DFT results

Crystal & Symmetry & System & Functional & Remark & Result \\
\hline
monoclinic HfZr$_3$Ni$_2$Ge$_2$Si$_2$ & No. 8 & at 5 GPa & OFR2 & - & density of states within about 0.2 eV of the Fermi energy 0.562 states/eV per atom \\
MnFeCo3PtNi2 & P2/m & +2.4% biaxial strain in the (001) plane & r²SCAN & - & density of states within about 0.2 eV of the Fermi energy 0.624 states/eV per atom; spin polarisation near the Fermi level -53.48 %; largest on-site spin moment 3.479 μ_B \\
hexagonal NaCaLuH$_6$ & No. 174 & (11-20) plane strained biaxially by +1.6% & r²SCAN & - & calculated minimum direct band gap 4.056 eV \\
B3 beryllium sulfide & - & (001) plane strained biaxially by +1% & TPSS & - & electron effective mass 0.36 mₑ \\
hexagonal NiCu$_6$Ge & No. 187 & - & r²SCAN & - & crystallographic density D$_x$ 9.074 g/cm3; mean nearest-neighbour distance 2.528 Å; lattice parameter a 5.102 Å; unit cell dimension c 4.162 Å; ⟨d⟩ from the Ni site to its 12 NNs 2.546 Å \\
triclinic C$_7$H$_9$NO$_2$S & No. 1 & - & HSE06+D3(BJ) & doubtful & electron effective mass 2.30 mₑ \\
Mg2HfZrRh2Ga2 & P-4m2 & P-4m2 order with 100% unlike pairs & BEEF-vdW & - & volume per atom 17.4 Å³/atom \\
monoclinic C$_2$H$_8$FN$_4$O$_4$P & No. 9 & ε_[001] = -1%, uniaxial & rVV10 & - & strain energy per atom 0.050 meV atom⁻¹; uniaxial stress (tension positive) -0.152 GPa \\